Calculated properties

We ran DFT (r2SCAN) on an O atom (bonded to 2 Ga and 1 Zn at 1.82 to 1.99 Å) in a-GaZnO (Ga:Zn = 5:1) (defect-free, quenched sample 6) (remark: such values missed their lab check; a learned potential made the glass) and found that its quadrupole coupling C_Q of ¹⁷O is 6.24 MHz and its field-gradient asymmetry η is 0.09.